HSE06 hybrid DFT gives Mg2(SO4)(TeO3) (P1) a calculated least direct gap of 6.11 eV.
r2SCAN+D4 gives (C4H8O2)(C2Cl2) (C2/m) a calculated least direct gap of 4.95 eV.
HSE06 hybrid DFT gives AlBN2 (I-42d) a calculated least direct gap of 4.17 eV.
PBE0 gives beryllium carbonate (BeCO3) (Cc) a calculated least direct gap of 8.78 eV and a density of 2.12 g/cm³.